Q: What does r2SCAN give for the trigonal Al3 Cu2 (11-20) surface (P-3m1, #164)?
A: The surface energy is 1.1 J/m².

Q: What does r2SCAN+rVV10 with HSE06 band edges give for a ScAlN2 (010) [wurtzite (10-10)]/NdN (100) heterostructure (remark: 4f levels left out)?
A: The valence offset (film less substrate) is -1.67 eV and the conduction offset (film less substrate) is 2.05 eV.

Task: estimate the r2SCAN+rVV10 result for the Pt (100)/Sm2O2Se (01-11) interface (remark: this method failed a lab check: work of separation).
Answer: work of separation 1.78 J/m²

Q: What does r2SCAN+rVV10 give for Im-3m Mo(110) on R-3m CdCN2(01-12)?
A: The shortest distance across is 2.13 Å and the interface dipole is 1.16 eV.

Q: What does HSE06+SOC give for the Si0.90625Ge0.09375/Si0.40625Ge0.5Sn0.09375 heterojunction (substrate: Ge(110))?
A: The hole barrier from the first layer into the second is -0.334 eV and the computed first layer's gap is 0.811 eV.

Task: estimate the r2SCAN+rVV10 result for the Ni3Se2 (10-11)/Cu (110) interface, coincidence cell 2.
Answer: work of separation 1.87 J/m², shortest distance across 2.32 Å and contact potential 0.0938 eV

Q: What does r2SCAN+rVV10 with HSE06 band edges give for a SrCaSi (001)/TaON (100) heterostructure?
A: The valence offset (film less substrate) is 2.02 eV and the conduction offset (film less substrate) is -0.213 eV.

Task: estimate the r2SCAN+rVV10 with HSE06 band edges result for Cu3Ge (001) on top of HfSe2 (0001), coincidence cell 2 (remark: this method failed a lab check: a barrier's change between two metals on one substrate).
Answer: electron barrier 0.211 eV and hole barrier 0.788 eV

Q: What does r2SCAN+rVV10 give for the hexagonal NbN (10-10)/InGaZnO4 (11-20) interface?
A: The shortest distance across is 1.87 Å and the interface dipole is 0.817 eV.

Task: estimate the r2SCAN+rVV10 result for P4/mmm MnPt(110) on C2/m CoGe(001).
Answer: work of separation 3.82 J/m² and shortest distance across 2.39 Å

Q: What does r2SCAN+rVV10 give for monolayer GaTe on VSe2?
A: The unrelaxed work of separation is 0.255 J/m², the spacing is 3.58 Å, the work function of the contact is 5.23 eV and the change of vacuum level on adding the sheet is -0.308 eV.

Task: estimate the r2SCAN result for cubic Ga2 O1 Ti6 (Fm-3m, #225).
Answer: density 5.55 g/cm³, energy above competing phases 27 meV/atom and cohesive energy 5.02 eV/atom

Task: estimate the r2SCAN+rVV10 result for the Pd7Se2 (001)/LaCuOS (001) interface.
Answer: shortest distance across 2.41 Å and interface dipole 0.938 eV

Q: What does r2SCAN+rVV10 give for P-6m2 MoC(10-11) on P2/c LuTaO4(010)?
A: The shortest distance across is 2.12 Å and the interface dipole is 0.415 eV.

Task: estimate the r2SCAN+rVV10 with HSE06 band edges result for a CuInSe2 (101)/MoSe2 (0001) heterostructure.
Answer: valence offset (film less substrate) 0.0506 eV and conduction offset (film less substrate) -0.609 eV

Task: estimate the r2SCAN+rVV10 result for the InS (010)/hexagonal MoTe2 (0001) interface, coincidence cell 2.
Answer: work of separation 0.256 J/m², shortest distance across 3.57 Å and interface dipole 0.269 eV

Q: What does r2SCAN+rVV10 with HSE06 band edges give for a MgAl2O4 (110)/Co3O4 (110) heterostructure?
A: The valence offset (film less substrate) is -1.82 eV and the conduction offset (film less substrate) is 2.25 eV.

Q: What does r2SCAN+rVV10 with HSE06 band edges give for a LiO (10-10)/LaOS (110) heterostructure?
A: The valence offset (film less substrate) is -2.48 eV and the conduction offset (film less substrate) is -0.627 eV.

Task: estimate the r2SCAN+rVV10 result for the SrMg2Bi2 (0001)/SnO2 (100) interface.
Answer: work of separation 1.19 J/m², shortest distance across 1.90 Å and interface dipole -2.18 eV

Task: estimate the r2SCAN+rVV10 with HSE06 band edges result for a Zn2SnO4 (010) [spinel (110)]/Cu2O (110) heterostructure.
Answer: valence offset (film less substrate) -1.55 eV and conduction offset (film less substrate) -0.683 eV

Task: estimate the r2SCAN+rVV10 with HSE06 band edges result for a K2PtCl4 (201)/Cs2S (101) heterostructure.
Answer: valence offset (film less substrate) -2.09 eV and conduction offset (film less substrate) -2.23 eV

Task: estimate the r2SCAN+rVV10 result for the KI (110)/BaSnO3 (110) interface.
Answer: work of separation 0.669 J/m², shortest distance across 2.65 Å and interface dipole -0.135 eV

Q: What does r2SCAN+rVV10 give for the Ti2AlN (0001)/ZrSiSe (001) interface?
A: The work of separation is 2.82 J/m², the shortest distance across is 2.52 Å and the contact potential is -0.00651 eV.

Q: What does r2SCAN+rVV10 give for the Bi2GeTe4 (0001)/BP (110) interface?
A: The work of separation is 0.202 J/m², the shortest distance across is 2.58 Å and the interface dipole is -0.493 eV.

Task: estimate the r2SCAN+rVV10 result for P42/mnm TiO2(100) on Pn-3m Ag2O(100).
Answer: shortest distance across 1.80 Å and interface dipole 1.85 eV

Task: estimate the r2SCAN+rVV10 result for the Ag (111)/InF3 (0001) interface (remark: this method failed a lab check: work of separation).
Answer: work of separation 0.593 J/m²

Q: What does r2SCAN+rVV10 give for the CuAl2 (211)/Mo2N (101) interface?
A: The shortest distance across is 2.56 Å and the contact potential is 0.571 eV.

Q: What does r2SCAN give for C49-TiSi2 on Ge(111)?
A: The interface energy is 0.853 J/m².

Task: estimate the r2SCAN+rVV10 with HSE06 band edges result for a BeS (110)/AgCl (110) heterostructure.
Answer: valence offset (film less substrate) 0.254 eV and conduction offset (film less substrate) 1.97 eV

Q: What does r2SCAN+rVV10 with HSE06 band edges give for the 2D heterostructure SnSe2/BiI3 (remark: this method failed a lab check: barrier for holes)?
A: The hole barrier from the lower sheet into the upper is -0.313 eV.

Q: What does r2SCAN+rVV10 give for Fm-3m YH2(110) on I41/amd HfSiO4(101) (remark: this method failed a lab check: work of separation)?
A: The work of separation is 2.21 J/m².

Task: estimate the HSE06+SOC result for In0.625Al0.375As0.9375P0.0625/GaAs0.0625P0.125Sb0.8125 on GaSb(001).
Answer: electron barrier from the first layer into the second 0.222 eV, hole barrier from the first layer into the second -0.621 eV, computed first layer's gap 0.829 eV and computed second layer's gap 0.430 eV